| formula | system | method | remark | result |
|---|---|---|---|---|
| clean Mo(110) | reaction aniline → C6H6N* + H* (by C-H scission), 1.12 nm² cell | rev-vdW-DF2//r2SCAN+rVV10 | r2SCAN+rVV10 missed its lab check on barriers | activation barrier (from the adsorbed state) 0.87 eV; transition-state energy (relative to the separated reactants) -2.29 eV |
| bare C54-TiSi2(001) slab | reaction Ru(EtCp)(NC4H4) → C11H12NRu* + H* (by C-H scission; Ru(EtCp)(NC4H4) = (ethylcyclopentadienyl)(pyrrolyl)ruthenium), 1.57 nm² cell | r2SCAN+rVV10 | this method missed its lab check on barriers; the adsorbed molecule has a nearly broken bond; the slab has a lower form | activation barrier (from the adsorbed state) 1.00 eV |
| OH-terminated SiO2(101) (α-cristobalite, single silanols, 4.9 OH nm⁻²) | etch step (*O)3Si(OCH3) + H2O(g) → (*O)2Si(OCH3)(OH) + *OH (H2O breaking the Si-O back bond), 1.63 nm² cell | HSE06-D3(BJ)//r2SCAN+rVV10 with a ωB97M-V cluster correction | r2SCAN+rVV10 missed its lab check on barriers | activation barrier (from the adsorbed state) 1.88 eV; transition-state energy (relative to the separated reactants) 1.22 eV; reverse barrier 0.56 eV |
| hydroxylated α-Al2O3(0001), with 5.1 terminal OH and 5.1 bridging OH per nm² | etch step *Al + *OH + HF(g) → *Al-F + H2O(g) (HF turning OH into H2O), 1.37 nm² cell | HSE06-D3(BJ)//r2SCAN+rVV10 | not checked against measurements | activation barrier (from the adsorbed state) 0.22 eV; transition-state energy (relative to the separated reactants) -0.61 eV; reverse barrier (from the adsorbed products) 0.72 eV; overall barrier (largest rise from any state to a later one, desorption included) 0.83 eV |
| hydroxylated (-111) surface of monoclinic ZrO2, with 4.5 bridging OH groups per nm² | reaction Ru(EtCp)2 → Ru(EtCp)* + EtCp* (Ru(EtCp)2 = bis(ethylcyclopentadienyl)ruthenium), 1.33 nm² cell | r2SCAN+rVV10 | this method missed its lab check on barriers; the saddle may be that of another motion | activation barrier (from the adsorbed state) 2.46 eV; transition-state energy (relative to the separated reactants) 1.37 eV |
| amorphous Si3N4 with 4.3 NH2 and 4.3 NH per nm² | reaction N-H* + TiBr4 → N-TiBr3* + HBr, 1.16 nm² cell | rev-vdW-DF2//r2SCAN+rVV10 | r2SCAN+rVV10 missed its lab check on barriers; includes a surface proton's move; its edge-sharing tetrahedra may be unusually reactive; one patch of a glass that a learned potential made; the saddle may be that of another motion; the slab has a lower form | activation barrier (from the adsorbed state) 1.12 eV |
| clean Cu(111) | reaction Ru(chd)(CO)3 → Ru(chd)(CO)2* + CO* (Ru(chd)(CO)3 = tricarbonyl(1,3-cyclohexadiene)ruthenium), 0.88 nm² cell | rev-vdW-DF2//r2SCAN+rVV10 | r2SCAN+rVV10 missed its lab check on barriers; a lower, reacted state exists | activation barrier (from the adsorbed state) 0.17 eV |
| clean Cu2O(111) slab | ligand transfer O* + Hhfac → O-H* + hfac*, which hands hfac to a top Cu atom (originally bonded to 1 O), 1.24 nm² cell | r2SCAN+rVV10 | not checked against measurements; no saddle was found | activation barrier (from the start of the path) 0.00 eV |
| clean (001) surface of silicon with 2×1 periodicity | reaction SiH2Cl2(g) → SiHCl2* + H* (dissociative adsorption) at the two atoms of one dimer (bare Ge and bare Ge), 2.36 nm² cell | r2SCAN+rVV10 | this method missed its lab check on barriers | activation barrier (from the adsorbed state) 0.52 eV; transition-state energy (relative to the separated reactants) 0.06 eV; reverse barrier 1.81 eV; overall barrier (largest rise from any state to a later one) 0.52 eV |
| H/Si(111) surface, H-covered everywhere but the reaction site | reaction GeCl4(g) → GeCl3* + Cl* (dissociative adsorption) at two neighbouring top atoms (bare Si and bare Si), 1.15 nm² cell | rev-vdW-DF2//r2SCAN+rVV10 | r2SCAN+rVV10 missed its lab check on barriers | activation barrier (from the adsorbed state) -0.09 eV; transition-state energy (relative to the separated reactants) -0.51 eV; reverse barrier 2.82 eV; overall barrier (largest rise from any state to a later one) 0.00 eV |
| W(110) with 3.5 F per nm² on its terrace | etch step *WF + *F → WF2(g) (the W is an adatom, and takes F from the terrace), 1.13 nm² cell | RPBE//r2SCAN+rVV10 | not checked against measurements | activation barrier 0.47 eV; reverse barrier (from the adsorbed products) 0.60 eV |
| Pt(111) at a terrace loading of 0.9 Cl/nm² | etch step *PtCl3 + *Cl → PtCl4(g) (the Pt is an adatom, and takes Cl from the terrace), 1.07 nm² cell | r2SCAN+rVV10 | not checked against measurements; its electronic state is in doubt | activation barrier 0.56 eV; reverse barrier (from the adsorbed products) 0.48 eV |
| clean NiO(100) slab | etch step CF4(g) → CF3 (on 1 Ni and 1 O) + F (on 1 Ni) (CF4 breaking its C-F bond), 1.38 nm² cell | r2SCAN+rVV10 | not checked against measurements; its electronic state is in doubt; no Hubbard U | activation barrier (from the adsorbed state) 2.50 eV; transition-state energy (relative to the separated reactants) 2.16 eV; reverse barrier 2.49 eV; overall barrier (largest rise from any state to a later one) 2.50 eV |
| θ-TaN(0001), with a full layer of NH in the places of the next N | reaction N-H* + HfCl4 → N-HfCl3* + HCl, 0.89 nm² cell | r2SCAN+rVV10 | this method missed its lab check on barriers; its electronic state is in doubt | activation barrier (from the adsorbed state) 0.44 eV; transition-state energy (relative to the separated reactants) -1.09 eV |
| hydroxylated monoclinic HfO2(-111), with 2.3 terminal OH and 2.3 bridging OH per nm² | reaction O-H* + SiMe3(NC4H8) → O-SiMe3* + pyrrolidine (first ligand exchange), 1.31 nm² cell | r2SCAN+rVV10 | this method missed its lab check on barriers; a lower path may exist; the barrier may be largely the molecule's release from another site | activation barrier (from the adsorbed state) 1.13 eV; transition-state energy (relative to the separated reactants) -0.25 eV; reverse barrier (from the adsorbed products) 1.36 eV; overall barrier (largest rise from any state to a later one, desorption included) 1.13 eV |
| clean Rh(111) | reaction SiH2Cl* → SiH2* + Cl* (further dissociation; following SiH2Cl2 → SiH2Cl* + Cl*; the grafted Si is bonded to three Rh of the surface), 0.99 nm² cell | RPBE//r2SCAN+rVV10 | not checked against measurements; its electronic state is in doubt; r2SCAN+rVV10's magnetism here may be an artefact | activation barrier (from the start of the path) 0.12 eV; reverse barrier 0.38 eV |